Computed values

At the DFT (LDA) level, HfSi<sub>2</sub>Ta<sub>2</sub>V [Amm2, no. 38] (under 6 GPa) shows a volume of 15.0 Å3/atom.
According to DFT-PBEsol, a sheet of ZnGa2Se4 (on the lattice of ZnGa2S4) has an electron affinity (EA) of 3.52 eV.
According to DFT-PBE, Co<sub>3</sub>NiSi<sub>8</sub> [C2/m, no. 12] (ε<sub>biax</sub> = +1% in the (001) plane, all other strains zero) has a DOS within ~0.4 eV of E<sub>F</sub> of 0.274 states/eV per atom, a strain energy of 3.186 meV/atom and an average of the two in-plane principal stresses (tension taken as positive) of 3.805 GPa.
According to MACE-MPA-0 (machine-learned potential), BiO<sub>2</sub>Rb [R-3m, no. 166] has a VRH shear modulus G of 34.43 GPa, a Young's modulus (Voigt–Reuss–Hill average) of 87.71 GPa, a C<sub>11</sub> of 120.7 GPa, a C<sub>12</sub> of 42.38 GPa, a C<sub>13</sub> of 36.50 GPa and a C<sub>33</sub> of 110.4 GPa.
At the PET-MAD-S 1.6 (machine-learned potential) level, iron [Fm-3m, no. 225] shows a VRH shear modulus G of 150.2 GPa, a Young's modulus (Voigt–Reuss–Hill average) of 374.5 GPa, a C<sub>11</sub> of 370.6 GPa, a C<sub>12</sub> of 184.9 GPa, a C<sub>44</sub> of 207.2 GPa and a Voigt-Reuss-Hill Poisson ratio ν<sub>VRH</sub> of 0.247. In experiments on Fe (Im-3m), the shear modulus is 82 GPa (polycrystal, electrolytic). In experiments on Fe (bcc), the Young's modulus is 205 GPa (polycrystal, randomly oriented grains). In experiments on Fe (bcc, Im-3m), the Poisson's ratio is 0.293.
According to DFT-r2SCAN, Mg<sub>4</sub>O<sub>8</sub>SnZr [F-43m, no. 216] has a volume of 11.3 Å3/atom.
According to DFT-r2SCAN, AlNiZr [P-62m, no. 189] has a DOS within ~0.2 eV of E<sub>F</sub> of 0.476 states/eV per atom.
At the DFT-PBE level, tungsten(VI) oxide [P4/nmm, no. 129] shows a VRH shear modulus G of 90.87 GPa, a Young's modulus (Voigt–Reuss–Hill average) of 228.2 GPa, a C<sub>11</sub> of 333.0 GPa, a C<sub>12</sub> of 190.4 GPa and a C<sub>13</sub> of 83.68 GPa.
At the DFT-PBE level, Ga<sub>2</sub>InO<sub>6</sub>Sc [Cm, no. 8] (+1% biaxial strain parallel to (001)) shows a volume of 12.6 Å3/atom.
According to PBE+U, NiTi2P2O10 [P21/c] has a calculated gap between occupied and unoccupied bands at the sampled k-points (may overestimate the band gap, reported as 0 below 0.1 eV) of 3.07 eV.
According to PBE+D3(BJ), NaBH4 [Cmcm] (remark: doubtful: the cell isn't fully relaxed) has a calculated smallest valence-to-conduction band gap at the same k-point of 6.581 eV.
At the DFT-PBE level, CdMn<sub>2</sub>Ni [P4/mmm, no. 123] (fixed Mn<sub>2</sub>NiAg cell) shows a DOS within ~0.2 eV of E<sub>F</sub> of 0.839 states/eV per atom, an average Fermi velocity of 3.217 10⁵ m/s, a spin polarization ratio near the Fermi energy of -59.68 % and a largest local magnetic moment (spin contribution) of 3.469 Bohr magnetons.